First-principles data

1. reaction HCOOH* → HCO* + OH* on Ir(211) precovered with 1.6 (MeCp) per nm², slab cell with a surface area of 1.82 nm²: harmonic transition-state theory on RPBE//rev-vdW-DF2 log10 of the forward rate constant in s⁻¹ (200 °C) 6.4, log10 of the forward rate constant in s⁻¹ (300 °C) 7.3, log10 of the forward rate constant in s⁻¹ (400 °C) 8.0, log10 of the backward rate constant in s⁻¹ (300 °C, per site at unit coverages) 0.2
2. reaction Ru(EtCp)(dmpd)* → Ru(EtCp)* + dmpd* on Ru(10-15), dmpd: 2,4-dimethylpentadienyl: harmonic transition-state theory on RPBE//rev-vdW-DF2 log10 of the forward rate constant in s⁻¹ (200 °C) 11.4, log10 of the forward rate constant in s⁻¹ (300 °C) 11.7, log10 of the forward rate constant in s⁻¹ (400 °C) 11.9
3. reaction Rh(Me-amd)(CO)2* → Rh(Me-amd)(CO)* + CO* on Rh(111) precovered with 10.2 H per nm², 1.57 nm² cell, Me-amd: N,N'-dimethylacetamidinate: harmonic transition-state theory on rev-vdW-DF2 (remark: this method missed its lab check on clean surfaces' barriers; a ligand is bound by another atom than usual; may be too fast, as any rise to the separated fragments isn't counted) log10 of the forward rate constant in s⁻¹ (200 °C) 11.7, log10 of the forward rate constant in s⁻¹ (300 °C) 11.9, log10 of the forward rate constant in s⁻¹ (400 °C) 12.0
4. reaction Mo(CH2CHCH2)Cp(CO)2* → Mo(cyclo[CCHCHCHCH])(CH2CHCH2)(CO)2* + H* on Mo(321) precovered with 1.8 CH2CHCH2 per nm², slab cell with a surface area of 1.67 nm²: harmonic transition-state theory on RPBE//rev-vdW-DF2 (remark: the layer rearranges into a higher form than its reference, and a lower one may exist; an adsorbate's ring lies on the surface, and has nearly left its metal; the search may have missed a lower arrangement of the layer; may be too fast, as any rise to the separated fragments isn't counted) log10 of the forward rate constant in s⁻¹ (200 °C) 3.7, log10 of the forward rate constant in s⁻¹ (300 °C) 5.3, log10 of the forward rate constant in s⁻¹ (400 °C) 6.5